CoNi4Pd3 (I4/mmm) by r2SCAN + spin-orbit coupling → m_orb(Co) for M ∥ c 0.076 μ_B, m_orb(Ni) for M ∥ c 0.066 μ_B, orbital moment per Co atom (M ∥ a) 0.079 μ_B, orbital moment per Ni atom (M ∥ a) 0.067 μ_B
orthorhombic Ag2SbTeSe2 (#36) by r2SCAN+rVV10 → dNN(Sb–Se) 2.58 Å, dNN(Ag–Se) 2.61 Å, dNN(Ag–Te) 2.77 Å
hexagonal La3Ni2PtSn3 (#189) by r²SCAN → plasma frequency 2.00 eV, √⟨v_F²⟩ 3.74 ×10⁵ m/s, resistivity–mean free path product (ρλ) 47.1 ×10⁻¹⁶ Ω m², lowest Drude plasma frequency 1.52 eV, maximum plasma frequency 2.70 eV, figure of merit ρλ along the optimal transport axis 25.0 ×10⁻¹⁶ Ω m²
tetragonal La2YS3 (#139) by r²SCAN → La 5d partial density of states at the Fermi level per eV per La atom 0.77, La 4f partial density of states at the Fermi level per eV per La atom 0.21, Y 4d partial density of states at the Fermi level per eV per Y atom 0.85, S 3p partial density of states at the Fermi level per eV per S atom 0.067
orthorhombic LaNiCuGa5 (#44) by r²SCAN → La 5d partial density of states at the Fermi level per eV per La atom 0.60, La 4f partial density of states at the Fermi level per eV per La atom 0.13, Ni 3d partial density of states at the Fermi level per eV per Ni atom 0.43, Cu 3d partial density of states at the Fermi level per eV per Cu atom 0.14, Ga 4s partial density of states at the Fermi level per eV per Ga atom 0.071, Ga 4p partial density of states at the Fermi level per eV per Ga atom 0.24
trigonal Gd2SiI2 (#164) by r2SCAN+rVV10 → effective mass of holes in the a–b plane 0.88 m0, c-axis hole mass mh,c 13 m0
tetragonal AGSe (AgGaSe2) (#115) by r2SCAN+rVV10 → second-order elastic constant C11 94.7 GPa, second-order elastic constant C12 30.3 GPa, second-order elastic constant C13 53.0 GPa, second-order elastic constant C33 90.2 GPa, second-order elastic constant C44 18.4 GPa, second-order elastic constant C66 7.9 GPa
monoclinic Sr2PdCu2 (#15) by r²SCAN → Vzz(Sr) 4.19 ×10²¹ V/m², EFG asymmetry parameter η at the Sr site 0.92, magnitude of CQ(Sr) 30.9 MHz, highest ν_NQR(Sr) 4.78 MHz, Vzz(Pd) -9.05 ×10²¹ V/m², EFG asymmetry parameter η at the Pd site 0.37
Pd5HgP (P4/mmm) by r²SCAN → unscreened Drude plasma energy 4.81 eV, unscreened plasma energy (minimum over polarisation directions) 4.73 eV, plasmonic FOM (−Re ε/Im ε) at 633 nm 0.20, opaque-surface solar absorptance α_sol 39 %, luminous transmittance of a 10 nm thick film 23 %, width of the hyperbolic frequency range 0.00 eV
Pd4Si (Fdd2) by r²SCAN → ρλ along the worst axis 16.4 ×10⁻¹⁶ Ω m²
Ba2Ni3Fe8Sb2O22 (C2/m) by r2SCAN+U → per-atom electron population of the occupied Ba(5p) states 5.9, VBM-referenced center of mass of the occupied Ba 5p partial DOS -11.47 eV, per-atom electron population of the occupied Ni(3d) states 8.2, VBM-referenced center of mass of the occupied Ni 3d partial DOS -3.50 eV, per-atom electron population of the occupied Fe(3d) states 5.7, VBM-referenced center of mass of the occupied Fe 3d partial DOS -6.92 eV
Pd8In2Al (Immm) by r²SCAN → ρλ along the worst axis 19.9 ×10⁻¹⁶ Ω m²
trigonal HgCoPuO6 (#163) by r2SCAN+U shifted to the HSE06 gap → n∞ 2.58, high-frequency dielectric constant 6.64, index of refraction n for 589 nm light 2.90, Δn(λ → ∞) 0.226, Δn(589 nm) 0.286, photon energy hν at the 1 per micron onset of direct absorption 2.22 eV
orthorhombic RbLiO (#62) by r²SCAN → Eg (r2SCAN, no SOC) 3.00 eV
tetragonal Ba2AgAu3Sn4 (#115) by r²SCAN → reflectance (λ = 450 nm) 48 %, reflectance (λ = 550 nm) 45 %, reflectance (λ = 633 nm) 50 %, reflectance (λ = 650 nm) 52 %
Na3CrO4 (P21) by r2SCAN+U → magnetic moment on the chromium atom 0.78 μ_B
K2Sb4S7 (C2/c), 121Sb Mössbauer spectrum by r2SCAN+rVV10 → mean isomer shift δ with respect to InSb -4.52 mm/s
CaPdGe (P-62m) by r²SCAN → average QTAIM atomic volume of Ca 13.1 Å3, average QTAIM atomic volume of Pd 23.8 Å3, average QTAIM atomic volume of Ge 21.9 Å3
triclinic C16H12Br2CuN8 (#2) by r2SCAN+rVV10 shifted to the HSE06 gap → photon energy hν at the 1 per micron onset of direct absorption 3.06 eV, calculated onset energy in excess of the band gap Eg 0.16 eV, photon energy hν at the 10 per micron onset of direct absorption 4.12 eV, optical absorption coefficient for vertical transitions at a wavelength of 589 nm 0.00 per μm, maximum theoretical PV efficiency for a 0.5-micrometer-thick absorber (direct absorption only) 3.4 %
rhombohedral Cs3Y2(NH2)9 (#167) by r²SCAN → electron effective mass m* 0.45 m0
tetragonal Ca3HfRh4 (#123) by r²SCAN → L* (CIELAB colour) 78, CIELAB red-green coordinate a* 1, CIE b* 14, CIELAB chroma C* 14
tetragonal ZrCo2Al5 (#139) by r²SCAN → average partial charge on zirconium by Bader partitioning 0.87 e, average partial charge on cobalt by Bader partitioning -2.66 e, average partial charge on aluminum by Bader partitioning 0.89 e
monoclinic K5AmMo4O16 (#10) by r²SCAN → V/N 17 Å³/atom
orthorhombic La3AsS2 (#71) by r2SCAN+rVV10 → magnitude of CQ(S) 0.416 MHz, highest ν_NQR(S) 0.209 MHz